Simulation summary

crystal & system & theory & remark & infrared intensity (per cell, field normal to the surface) [km/mol] \\
\hline
clean Si(111)-2×2 with adatoms & band of the twist of SiH2 bonded to two Si (mixed with the rock of SiH3 bonded to Si; one mode per cell) at the reacting site after the step Si2H6(g) → Si2H5* + H* (at an adatom and the nearest rest atom (bare Si and bare Si)), 1.5 nm² cell & PBEsol & not checked against measurements; the product may have lower forms & 10 \\
SiO2(101) (α-cristobalite, 4.9 single silanols/nm²) & band of the O-H stretch of hydrogen-bonded OH bonded to Hf and Si (one mode per cell) at the reacting site before the step O-HfCl3* + H2S → O-HfCl2(SH)* + HCl (earlier: HfCl4 binds at O-H and loses Cl as HCl), 1.6 nm² cell & r2SCAN+rVV10 & not checked against measurements & 0.5 \\